DFT results

[B3PW91] Ge8Se2TeS5 [Cm] (remark: doubtful): theoretical bandgap = 1.17 eV
[r2SCAN] Ca2LaAu2, (101) film, about 8 Å thick (on the ordered crystal's own axes), with Sr for the outermost Ca: density of states within about 0.2 eV of the Fermi energy = 0.816 states/eV per atom
[r2SCAN] SrMgAg5(100) [I-4m2], 10.8 Å slab: density of states within about 0.2 eV of the Fermi energy = 0.401 states/eV per atom
[r2SCAN] NbRu2Al [P4/mmm]: density of states within about 0.2 eV of the Fermi energy = 0.291 states/eV per atom, average Fermi velocity = 4.662 10⁵ m/s